Simulation summary

formula	system	theory	remark	rise of the HCl (at 31.3 fs) [Å]	rise of the HCl (at 64.3 fs) [Å]	rise of the HCl (at 100.3 fs) [Å]	rise of the HCl (at 142.3 fs) [Å]	rise of the HCl (at 191.8 fs) [Å]
a-SiO₂ with OH (reconstructed) + 0.7 HCl nm⁻²	recoil ejection of HCl from the surface, kick along the outward normal to the group HCl as a whole, which has no covalent bonds to the surface and whose Cl lies 0.22 Å below the highest atom, 1.45 nm² cell at 0 K, one trajectory after a recoil of 0.5007 eV	r2SCAN molecular dynamics	a learned potential made the glass	0.51	1.01	1.51	2.02	2.51